Simulation summary

formula	system	theory	remark	quadrupole coupling eQVzz/h of ⁹¹Zr [MHz]
monoclinic ZrO2	Mo_Zr defect, charge 0, spin 1, about C1 symmetry, nucleus: Zr with 7 O at 2.06 to 2.26 Å, 3.45 Å from the atom with the most spin	DD-PBE0 on HSE06 geometries	not checked against measurements	-22.0